Calculated properties

We ran r²SCAN on Ca8Pd3Au2 in Cmmm and found that its energy of formation is -0.6 eV per atom.
We ran r²SCAN on ThZnGe2 in I4/mmm and found that its energy of formation is -0.6 eV per atom.
We ran r²SCAN on KRa2IO6 in Fm-3m and found that its energy of formation is -1.9 eV per atom.
When NaAcP2S6 in P-1 is calculated with r²SCAN, the energy of formation is -1.2 eV per atom.
When Ca3Pt2Al2 in Pbcm is calculated with r²SCAN, the energy of formation is -0.9 eV per atom.
When Li3Sn2 in P21/m is calculated with r²SCAN, the energy of formation is -0.4 eV per atom.
We ran r²SCAN+rVV10 on Cs3Sc3TiS8 in R-3m and found that its energy of formation is -1.9 eV per atom.
We ran r²SCAN on Sc3Pd4Ag in R-3m and found that its energy of formation is -0.8 eV per atom.
When La2PSe in Pmmn is calculated with r²SCAN+rVV10, the energy of formation is -2.1 eV per atom.
We ran r²SCAN on CaYPdCu in Amm2 and found that its energy of formation is -0.5 eV per atom.
We ran r²SCAN on Mg3IrAl3Ge2 in P-62m and found that its energy of formation is -0.4 eV per atom.
We ran r²SCAN on Ca2Ir2Zn3In in Cm and found that its energy of formation is -0.4 eV per atom.
We ran r²SCAN+U on LiNiPdO4 in Imma and found that its energy of formation is -1.2 eV per atom.
When C16H18AuCl2NO2 in P-1 is calculated with r²SCAN+rVV10, the energy of formation is -0.2 eV per atom.
We ran r²SCAN on YSc2Pd3 in P4/mmm and found that its energy of formation is -0.9 eV per atom.
When Ca2InAlSe5 in Cmc21 is calculated with r²SCAN+rVV10, the energy of formation is -1.5 eV per atom.
When CaNi2Si3 in C2/m is calculated with r²SCAN, the energy of formation is -0.5 eV per atom.
When PbZnMnF6 in P-31c is calculated with r²SCAN+U, the energy of formation is -2.7 eV per atom.
When SrTe in P63/mmc is calculated with r²SCAN+rVV10, the energy of formation is -2.0 eV per atom.
We ran r²SCAN on Ti2PdCu3 in C2/c and found that its energy of formation is -0.2 eV per atom.
When Fe13Ge2 in P-1 is calculated with r²SCAN, the energy of formation is 0.0 eV per atom.
We ran r²SCAN+rVV10 on NiCo5Te12 in C2/m and found that its energy of formation is -0.2 eV per atom.
When C12H24Br2CaN6O7 in C2 is calculated with r²SCAN+rVV10, the energy of formation is -0.6 eV per atom.
When TiNbCo4 in F-43m is calculated with r²SCAN, the energy of formation is -0.1 eV per atom.